| Crystal | Space group | System | Theory | Remark | Lowest zone-center optical phonon frequency (negative if imaginary) [1/cm] |
|---|---|---|---|---|---|
| Ca2MgS3 | P-3m1 | - | r²SCAN | - | 126.3 |
| C6N6O3 | P21/c | at 6 GPa | r²SCAN+D3(BJ) | - | 26.43 |
| B2Ga2N3P | R3m | - | PET-OMAD-S (machine-learned potential) | - | 98.36 |
| C10H34N4Rb2O22P4 | P-1 | - | rVV10 | - | 33.24 |
| C18H10Cl2N2O4 | P2_1/c | at a pressure of 6 GPa | r²SCAN+D3(BJ) | - | 57.79 |
| AlBaInO4 | I4mm | - | r²SCAN | - | -113.9 |
| Pd7Ti | P-6m2 | - | EAM (force field) | - | 75.79 |
| CrLaSi | P4/nmm | - | MACE-MPA-0 (machine-learned potential) | - | 72.09 |
| Nb6AgPd3 | Amm2 | - | PET-OMat-S (machine-learned potential) | - | 55.83 |
| Zr2Ni4ZnAl | P-3m1 | - | GGA-PBEsol | - | 109.8 |
| TiInSn | Cmcm | - | PET-MAD-S 1.6 (machine-learned potential) | - | 54.14 |
| C22H12N2O2S | P-1 | at 0.5 GPa | rVV10 | - | 36.56 |
| CS2 | Cmce | at 2 GPa | PET-OMAD-S+D3(BJ) (machine-learned potential) | doubtful: it relaxed to a cell whose proportions differ from the given one's by over 8% | 57.99 |
| Ag7Co5Cu2 | P4/mmm | - | MACE-MPA-0 (machine-learned potential) | - | 29.42 |
| Al4As4B3P3 | R3m | - | MACE-MPA-0 (machine-learned potential) | - | 40.82 |
| MoCu3Te4 | P-43m | - | MACE-MPA-0 (machine-learned potential) | - | 56.02 |
| Bi5SeS4 | Immm | - | GGA-PBEsol | - | -150.7 |
| TiPt2Al | P4/mmm | - | MACE-MPA-0 (machine-learned potential) | - | 71.54 |
| Ir4Rh4Zn4Al3Ga | P-42m | - | PET-OMAD-S (machine-learned potential) | - | 93.03 |
| CGe2Sn3 | P-4m2 | - | MACE-MPA-0 (machine-learned potential) | - | 39.47 |
| Ag2Co3Cu2 | Cm | - | EAM (force field) | - | 80.77 |
| Al5GaInN7 | R3m | - | PET-OMAD-S (machine-learned potential) | - | 61.95 |
| CoNi3Cu4 | P-4m2 | - | DFT-LDA | - | 144.5 |
| Ge4SSe2Te | P4/mmm | - | GGA-PBEsol | - | -116.1 |